When Sr2ScGeSe5 (space group Cmc21) is calculated with r²SCAN+rVV10, the stiffness matrix element C11 is 110 GPa, the stiffness matrix element C12 is 28.3 GPa, the stiffness matrix element C13 is 30.9 GPa, the stiffness matrix element C22 is 64.4 GPa, the stiffness matrix element C23 is 29.9 GPa and the stiffness matrix element C33 is 60.0 GPa.
When Ba1 Cu2 S2 (space group Fddd) is calculated with r2SCAN, the electron effective mass is 0.67 m_0.
We ran r²SCAN+rVV10 on C₁₃H₁₁N₃OS (space group P-1) and found that its energy offset between the first and second valence bands is 0.11 eV.
When O3 Sr1 (space group Aea2) is calculated with r2SCAN, the stiffness matrix element C44 is 16.9 GPa, the stiffness matrix element C55 is 26.1 GPa and the stiffness matrix element C66 is 32.6 GPa.
When Ge1 Sb1 Zr4 (space group P4/mcc) is calculated with r2SCAN, the ρλ figure of merit along the worst transport axis is 59.1 ×10⁻¹⁶ Ω m².
We ran r2SCAN on Ca1 Ge1 Ni2 Si1 (space group I4mm) and found that its real dielectric function ε1(633 nm) is -2.2 and its imaginary part of the dielectric constant at a wavelength of 633 nm is 8.4.
When Ba4 Mn3 O10 (space group Cmce) is calculated with r²SCAN+U, the bulk elastic modulus is 111 GPa.
When Cr1 O6 V2 (space group Pc) is calculated with r²SCAN+U, the effective density of states in the valence band at 300 K is 4.5e+20 cm^-3, the separation of the two highest valence bands in the VBM spin channel is 0.00 eV and the magnitude of the VBM offset between spin channels is 1.03 eV.
We ran r2SCAN on Ba2Au7Sb (space group P-4m2) and found that its ΔHf is -0.53 eV/atom.
We ran r2SCAN on LaYRh4Ge4 (space group P4/mmm) and found that its CIE L* is 74, its CIELAB red-green coordinate a* is 4, its CIELAB yellow-blue coordinate b* is 2 and its chroma (C*ab) is 4.
When Sr2Au3ZnSn4 (space group P-4m2) is calculated with r2SCAN, the DOS(EF) is 0.33 per eV per atom.
We ran r2SCAN on Au3 Ca7 (space group P6₃mc) and found that its mean Bader charge on calcium atoms is 1.10 e and its mean Bader charge on gold atoms is -2.58 e.